First-principles data

Calculations on ZrO2 [Pca2_1] (polar orthorhombic phase (b < c < a), resolved shear on (001) in [010], other stresses zero) with r²SCAN yield a strain normal to the shear plane at 9.6% shear strain of 0.3 %.
With r²SCAN, we obtain for NbN [Fm-3m] (in shear on (111) along [1-10], other stresses relaxed) (remark: in r2SCAN the structure is unstable, or nearly so, even before it's strained) a strain normal to the shear plane at 1.4% shear strain of 0.0 %, a strain normal to the shear plane at 3.5% shear strain of 0.2 %, a strain normal to the shear plane at 7% shear strain of 0.8 %, a strain normal to the shear plane at 8.8% shear strain of 1.3 %, a strain normal to the shear plane at 9.6% shear strain of 1.6 % and a strain normal to the shear plane at 10.5% shear strain of 2.2 %.
Calculations on ZrSi2 [Cmcm] (C49 structure, axes c < a < b, in shear on (010) along [001], other stresses relaxed) with r²SCAN yield a strain normal to the shear plane at 1.4% shear strain of 0.0 %, a strain normal to the shear plane at 3.5% shear strain of 0.1 %, a strain normal to the shear plane at 7% shear strain of 0.4 %, a strain normal to the shear plane at 10.5% shear strain of 1.0 %, a strain normal to the shear plane at 14% shear strain of 1.8 % and a strain normal to the shear plane at 15.8% shear strain of 2.3 %.
Calculations on ZnO [P6_3mc] (WZ structure, constant hydrostatic P = 8 GPa, (0001)[1-100] shear loading, other σij relaxed, stress and strain referenced to the unsheared crystal at P) with r²SCAN yield a strain normal to the shear plane at 21% shear strain of 0.6 %, a strain normal to the shear plane at 24.5% shear strain of 0.6 %, a strain normal to the shear plane at 28% shear strain of 0.6 %, a strain normal to the shear plane at 31.5% shear strain of 0.6 %, a strain normal to the shear plane at 33.2% shear strain of 0.7 % and a strain normal to the shear plane at 35% shear strain of 0.7 %.
Calculations on IrAl3 [P6_3/mmc] (Na3As prototype, fully relaxed shear in the (11-20)[1-100] slip system) with r²SCAN yield a strain normal to the shear plane at 1.4% shear strain of 0.0 %, a strain normal to the shear plane at 3.5% shear strain of 0.0 %, a strain normal to the shear plane at 7% shear strain of 0.5 %, a strain normal to the shear plane at 10.5% shear strain of 1.5 %, a strain normal to the shear plane at 14% shear strain of 2.4 % and a strain normal to the shear plane at 17.5% shear strain of 3.2 %.
With r²SCAN, we obtain for TaSi2 [P6_222] (C40, [01-10](0001) shear, all other σij = 0) a strain normal to the shear plane at 18.8% shear strain of 1.9 %, a strain normal to the shear plane at 19.2% shear strain of 1.9 %, a strain normal to the shear plane at 20.1% shear strain of 1.9 % and a strain normal to the shear plane at 21% shear strain of 2.0 %.
Calculations on HfB2 [P6/mmm] (AlB2 prototype, fully relaxed shear in the (0001)[2-1-10] slip system) with r²SCAN yield a strain normal to the shear plane at 1.4% shear strain of 0.0 %, a strain normal to the shear plane at 3.5% shear strain of 0.2 %, a strain normal to the shear plane at 7% shear strain of 0.7 %, a strain normal to the shear plane at 10.5% shear strain of 1.5 %, a strain normal to the shear plane at 14% shear strain of 2.6 % and a strain normal to the shear plane at 17.5% shear strain of 4.0 %.
Calculations on RhSi [P2_13] (B20 structure, (001)[110] slip system sheared, remaining stresses relaxed) with r²SCAN yield a strain normal to the shear plane at 20.1% shear strain of 3.4 %, a strain normal to the shear plane at 21% shear strain of 4.2 %, a strain normal to the shear plane at 21.9% shear strain of 5.4 %, a strain normal to the shear plane at 22.8% shear strain of 6.6 % and a strain normal to the shear plane at 24.5% shear strain of 8.5 %.
Calculations on CaO [Fm-3m] (under (110)[1-10] shear, all other stress components relaxed) with r²SCAN (remark: past the first instability in r2SCAN) yield a strain normal to the shear plane at 14% shear strain of 2.3 %, a strain normal to the shear plane at 17.5% shear strain of 3.5 %, a strain normal to the shear plane at 21% shear strain of 4.9 %, a strain normal to the shear plane at 24.5% shear strain of 6.4 %, a strain normal to the shear plane at 28% shear strain of 8.0 % and a strain normal to the shear plane at 31.5% shear strain of 9.6 %.